Simulation summary

compound	symmetry	system	theory	average volume per atom [A^3/atom]
tetragonal titanium tantalum niobium carbide (TiTaNbC3)	I4mm, no. 107	-1% strain applied along the [110] axis	MACE-MPA-0 (machine-learned potential)	11